Computed values

r2SCAN meta-GGA run on Au2CsF3 [Immm, no. 71] finished: lowest Γ-point phonon frequency excluding acoustic modes (imaginary reported as negative) = -43.63 1/cm
r²SCAN+D3(BJ)-ATM run on HfYN2 [R-3m, no. 166] finished: N(E) within ~0.2 eV of E_F = 0.213 states/eV per atom, mean carrier speed at the Fermi energy = 9.198 10⁵ m/s
PET-OMAD-S (machine-learned potential) run on In3P2As [C222, no. 21] (remark: without LO-TO splitting) finished: maximum zone-center phonon frequency (no LO-TO splitting) = 321 1/cm
DFT (PBEsol) run on Mo4GeSi7 [Pmm2, no. 25] finished: calculated bandgap energy = 0.00 eV
RS-DDH run on ZnCdTe2 [Pmm2, no. 25], biaxial ε_∥ = -1%, (001) plane finished: calculated direct band gap = 1.695 eV
DFT (PBEsol) run on CdMg2Se2Te [Cmc21, no. 36], uniaxially strained by -3% along [100], zero transverse strain finished: E_strain = 5.320 meV/atom, tension-positive uniaxial stress = -2.005 GPa
DD-RSH-CAM run on ZnCaSiTe4 [I-4, no. 82] finished: calculated bandgap energy = 2.50 eV
MACE-MPA-0 (machine-learned potential) run on V3GeS8 [Immm, no. 71] finished: maximum zone-centre vibrational frequency of the computational cell = 365.6 1/cm
PET-MAD-S 1.6 (machine-learned potential) run on HfRbCsBr6 [I-4, no. 82] finished: polycrystalline transverse sound velocity = 1.171 km s⁻¹, θ_D from the mean sound velocity = 118.5 K
BEEF-vdW run on ZrRuAg2 [I4/mmm] (remark: without LO-TO splitting) finished: maximum zone-center phonon frequency (no LO-TO splitting) = 197 1/cm
DFT (PBEsol) run on AlHf2SiGe [Imm2, no. 44] finished: bulk modulus = 138 GPa
PET-OMat-S (machine-learned potential) run on NiRu2W [P4/mmm, no. 123] finished: formation energy from the elements = -0.03 eV/atom
DFT (PBEsol) run on InScN2 [P4/nmm, no. 129], ε_biax = +1.5% in the (001) plane, all other strains zero finished: calculated bandgap energy = 0.45 eV
DFT (PBEsol) run on PtMnF6 [R-3, no. 148], +2% [11-20] uniaxial strain finished: maximum zone-centre vibrational frequency of the computational cell = 545.5 1/cm, largest local spin magnetic moment μ_spin = 3.906 μB, E_strain = 0.465 meV/atom, tension-positive uniaxial stress = 0.526 GPa
r²SCAN+SOC run on Ba2SnS4 [Ama2] finished: m_h* (harmonic average over directions) = 0.815 m_e
MACE-MPA-0 (machine-learned potential) run on Ga2Re2YC [P4/mmm, no. 123] finished: isotropic shear modulus μ (Hill approximation) = 71.73 GPa, Young's modulus (Voigt–Reuss–Hill average) = 190.5 GPa, c11 = 374.1 GPa, c12 = 127.5 GPa, c13 = 121.9 GPa, c33 = 222.8 GPa
rSCAN run on TiGe2 [P6222, no. 180] finished: N(E) within ~0.2 eV of E_F = 0.432 states/eV per atom
GFN1-xTB (tight binding) run on Ga6P4AsSb [P3m1, no. 156] finished: isotropic shear modulus μ (Hill approximation) = 21.14 GPa, Young's modulus (Voigt–Reuss–Hill average) = 57.12 GPa, c11 = 103.0 GPa, c12 = 53.51 GPa, c13 = 32.02 GPa, c33 = 134.4 GPa
HSE06 hybrid DFT run on Cu2Ta [P6/mmm, no. 191] finished: N(E) within ~0.2 eV of E_F = 0.215 states/eV per atom, mean carrier speed at the Fermi energy = 6.710 10⁵ m/s, isotropic shear modulus μ (Hill approximation) = 85.92 GPa, Young's modulus (Voigt–Reuss–Hill average) = 221.8 GPa, c11 = 313.8 GPa, c12 = 102.1 GPa
r2SCAN meta-GGA run on V2NbB6 [P6/mmm, no. 191] finished: basal-plane ρ_e-ph at room temperature = 13.99 μΩ·cm, phonon-limited electrical resistivity ρ_c at room temperature = 9.401 μΩ·cm, λ_ep = 0.447, electron MFP at room temperature = 6.723 nm
r²SCAN+rVV10 run on ZrIn2H6 [P-3m1, no. 164] finished: volume per atom = 10.4 A^3/atom
r2SCAN meta-GGA run on Hf3CN2 [Immm, no. 71] finished: λ_ep = 0.542, electron MFP at room temperature = 7.937 nm
HSEsol+SOC run on ZrTe2 [R-3m, no. 166], +1.2% [11-20] uniaxial strain finished: calculated bandgap energy = 0.00 eV
DFT (PBEsol) run on W3MoRu2 [Cmmm], on the lattice of Nb3MoRu2 finished: lowest Γ-point phonon frequency excluding acoustic modes (imaginary reported as negative) = -71.72 1/cm